[r²SCAN+rVV10 with HSE06 band edges] P63/mmc Ti2AlN(0001)/P3121 germanium dioxide (10-11) stack (remark: this method failed a lab check: a barrier's change between two metals on one substrate): electron barrier = 0.23 eV, hole barrier = 5.21 eV
[r²SCAN+rVV10 with HSE06 band edges] magnesium oxide (001)/lead(001) interface: electron barrier = 3.88 eV
[r²SCAN with HSE06 band edges] film of molybdenum disilicide on silicon(001), with interfacial Al (remark: this method failed its lab check): electron barrier = 0.59 eV, hole barrier = 0.52 eV
[r²SCAN+rVV10 with HSE06 band edges] Fd-3m LaMg2(111)/Pnma distrontium silicide (100) stack (remark: this method failed a lab check: a barrier's change between two metals on one substrate): electron barrier = 0.03 eV, hole barrier = 0.76 eV
[r²SCAN with HSE06 band edges] film of HfPd3 on diamond(001) (remark: this method failed its lab check): electron barrier = 4.34 eV, hole barrier = 0.96 eV
[r²SCAN with HSE06 band edges] film of strontium on silicon(001): electron barrier = 0.14 eV, hole barrier = 0.98 eV
[r²SCAN with hybrid band edges] gallium nitride/a-Al0.8Hf0.2O1.6 interface (remark: a learned potential made the glass; this method failed a lab check: barrier for electrons): electron barrier = 2.429 eV
[r²SCAN+rVV10 with HSE06 band edges] Cmcm ZrSi2(001) on P-3m1 SrMg2Sb2(10-11) (remark: this method failed a lab check: a barrier's change between two metals on one substrate): electron barrier = 1.11 eV, hole barrier = 0.18 eV
[HSE06] Se in place of Ge at the interface of TiGe2(010) on Ge(001), 1.24×10¹⁴ per cm² (remark: an idealized interface; the same calculation in r2SCAN failed its lab check): electron barrier = 0.61 eV, hole barrier = 0.14 eV
[r²SCAN with hybrid band edges] amorphous P0.6Sc0.4O2.1 on GaN (remark: a learned potential made the glass; this method failed a lab check: barrier for electrons): electron barrier = 4.053 eV
[r²SCAN+rVV10 with HSE06 band edges] Pnma platinum silicide (100)/Cmc21 aluminum tetraoxycarbide (010) stack (remark: this method failed a lab check: a barrier's change between two metals on one substrate): electron barrier = 1.85 eV, hole barrier = 3.36 eV
[r2SCAN] As substituting for Si at the MoSi2(110)/Si(001) interface, 1.12×10¹⁴ per cm² (remark: an idealized interface; this method failed its lab check): electron barrier = 0.56 eV, hole barrier = 0.22 eV
[r²SCAN+rVV10 with HSE06 band edges] Fm-3m platinum(111)/F-43m indium phosphide (111)B stack (remark: this method failed a lab check: a barrier's change between two metals on one substrate): electron barrier = 0.11 eV, hole barrier = 1.27 eV [lab value: Pt on InP: Schottky barrier for electrons = 0.54 eV (300 K, n-type), Schottky barrier for holes = 0.74 eV (p-type)]
[r²SCAN with HSE06 band edges] La on AlN(000-1) (remark: this method failed its lab check): electron barrier = 2.24 eV, hole barrier = 3.36 eV
[r²SCAN+rVV10 with HSE06 band edges] Pt(111) on SrF2(110) (fluorite structure): electron barrier = 5.07 eV
[r²SCAN with HSE06 band edges] film of Sc5Sn3 on zinc oxide (10-10) (remark: this method failed its lab check): electron barrier = -0.17 eV, hole barrier = 2.67 eV
[r²SCAN+rVV10 with HSE06 band edges] P-6m2 tungsten carbide (10-10)/I4/mmm strontium orthotitanate (001) stack (remark: this method failed a lab check: a barrier's change between two metals on one substrate): electron barrier = 2.41 eV, hole barrier = 1.13 eV
[r²SCAN with HSE06 band edges] film of holmium on aluminum nitride (10-10) (remark: this method failed its lab check; 4f levels left out): electron barrier = 2.23 eV, hole barrier = 3.38 eV
[r²SCAN+rVV10 with HSE06 band edges] R-3m antimony(01-15)/Cc gallium(III) selenide (010) stack (remark: this method failed a lab check: a barrier's change between two metals on one substrate): electron barrier = 1.18 eV, hole barrier = 0.88 eV
[r²SCAN+rVV10 with HSE06 band edges] Fm-3m platinum(111)/Pnma SrCaSi(001) stack (remark: this method failed a lab check: a barrier's change between two metals on one substrate): electron barrier = 0.60 eV, hole barrier = 0.24 eV
[r²SCAN+rVV10 with HSE06 band edges] Cmcm LaRh(010)/Pa-3 platinum diphosphide (100) stack (remark: this method failed a lab check: a barrier's change between two metals on one substrate): electron barrier = 1.14 eV, hole barrier = 0.62 eV
[r²SCAN+rVV10 with HSE06 band edges] monolayer GeS on CoSi2(110) (remark: the sheet didn't stay whole; this method failed a lab check: a barrier's change between two contacts, against spectra): electron barrier = 1.262 eV, hole barrier = 1.138 eV
[r²SCAN+rVV10 with HSE06 band edges] Fm-3m lanthanum monosulfide (100)/P-3m1 BaMg2P2(10-11) stack (remark: this method failed a lab check: a barrier's change between two metals on one substrate): electron barrier = 0.16 eV, hole barrier = 1.60 eV
[r²SCAN+rVV10 with HSE06 band edges] Pm-3m PrMg(110)/C2/c strontium dialuminate (110) stack (remark: this method failed a lab check: a barrier's change between two metals on one substrate; 4f levels left out): electron barrier = 1.07 eV, hole barrier = 4.52 eV
[r²SCAN with hybrid band edges] amorphous Mg1O0.86N0.1 on monolayer WS2 (remark: a learned potential made the glass; this method failed its lab check): electron barrier = 2.098 eV, hole barrier = -0.003 eV
[r²SCAN+rVV10 with HSE06 band edges] P4/mmm titanium aluminide (110)/F-43m HoAuSn(110) stack (remark: this method failed a lab check: a barrier's change between two metals on one substrate; 4f levels left out): electron barrier = 0.08 eV, hole barrier = -0.04 eV
[r²SCAN with HSE06 band edges] YPd3 on H-terminated diamond(111) (remark: this method failed its lab check): electron barrier = 3.94 eV, hole barrier = 1.36 eV
[r²SCAN+rVV10 with HSE06 band edges] W(110) on SrO(001) (rock salt structure): electron barrier = 1.57 eV
[r²SCAN+rVV10 with HSE06 band edges] Cmcm NbB(111) on I-43d Th3P4(110) (remark: this method failed a lab check: a barrier's change between two metals on one substrate): electron barrier = -0.22 eV, hole barrier = 0.77 eV
[r²SCAN+rVV10 with HSE06 band edges] P4/mmm TaRu(101)/I4/mmm Ba2ZrO4(001) stack (remark: this method failed a lab check: a barrier's change between two metals on one substrate): electron barrier = 0.26 eV, hole barrier = 4.35 eV
[r²SCAN+rVV10 with HSE06 band edges] Fm-3m neodymium monosulfide (100)/P-3m1 lanthanum oxide (0001) stack (remark: this method failed a lab check: a barrier's change between two metals on one substrate; 4f levels left out): electron barrier = 1.04 eV, hole barrier = 4.24 eV
[r²SCAN+rVV10 with HSE06 band edges] I4/mmm MoSi2(001) on P63/mmc InGaO3(10-12) (remark: this method failed a lab check: a barrier's change between two metals on one substrate): electron barrier = -0.10 eV, hole barrier = 3.39 eV